Formula & Space group & Functional & Remark & Formation energy [eV/atom] & measured \\
\hline
ZnPdP$_4$ & Pc & PBE & doubtful: it includes the strain energy of another functional's geometry & -0.2 & - \\
SnMg$_4$SeTe$_4$ & R3m & LDA & - & -0.7 & - \\
PtIn2 & Fm-3m & PBE & - & -0.5 & - \\
PbSc2HfO6 & P4/mmm & PW91 & doubtful: it includes the strain energy of another functional's geometry & -2.5 & - \\
Ti8CN3 & P2/m & r2SCAN & - & -1.3 & - \\
Mg4AlNbO8 & I-4 & PBE & - & -2.7 & - \\
Ga$_2$Al$_2$NAs$_3$ & Pm & PBEsol & - & -0.3 & - \\
RuTiO$_3$ & R3c & PBEsol & doubtful: it includes the strain energy of another functional's geometry & -2.1 & - \\
BiSnAg$_6$ & Pmm2 & PBE+D3 & doubtful: it includes the strain energy of another functional's geometry & 0.0 & - \\
NbHfTiN$_3$ & P3m1 & PET-OMat-S (machine-learned potential) & - & -1.5 & - \\
SnInAgO$_4$ & Pmc2$_1$ & PBE & - & -1.2 & - \\
CdSrPCl & Pmm2 & PBE & - & -1.0 & - \\
NbTaP$_2$ & P3m1 & vdW-DF-C09 & - & -0.1 & - \\
B2 CoGa & Pm-3m & PW91 & - & -0.3 & formation enthalpy -71 kJ/mol (B2) \\
CuPtZr$_2$ & P4/mmm & r2SCAN & doubtful: it includes the strain energy of another functional's geometry & -0.6 & - \\
Sb2Os2O7 & Fd-3m & PBEsol & - & -1.1 & - \\
HgCd$_4$Se$_5$ & I$\bar{4}$m2 & PET-MAD-S 1.6 (machine-learned potential) & - & -0.7 & - \\
InCuNa$_2$P$_2$ & P$\bar{4}$m2 & MS2 & - & -0.3 & - \\
VBiTe$_4$ & P$\bar{6}$m2 & PET-OMat-S (machine-learned potential) & doubtful: it includes the strain energy of another functional's geometry & 0.0 & - \\
CuCdMgO$_3$ & Cmcm & rSCAN & doubtful: it includes the strain energy of another functional's geometry & -1.6 & - \\
VCo2Si6 & P-3m1 & PBEsol & - & -0.4 & - \\
GaIn$_2$BiO$_6$ & R3 & SevenNet-l3i5 (machine-learned potential) & - & -1.5 & - \\
ScInAs₄N₆ & P3m1 & MACE-MPA-0 (machine-learned potential) & - & 0.3 & - \\
tantalum monosulfide & P$\bar{6}$m2 & LDA & - & -1.0 & - \\